Calculated properties

1. Cu [Fm-3m], ordered Sb-for-Cu substitution (1 per 16 Cu sites), Cu₁₅Sb, no net charge, symmetry Im-3m, stretched along [110], other stresses zero: r²SCAN d(Cu–Cu) (most elongated Cu–Cu bond, tensile strain ε = 8.1%) 2.787 Å, d(Cu–Cu) (most elongated Cu–Cu bond, tensile strain ε = 8.8%) 2.808 Å, d(Cu–Cu) (most elongated Cu–Cu bond, tensile strain ε = 10%) 2.854 Å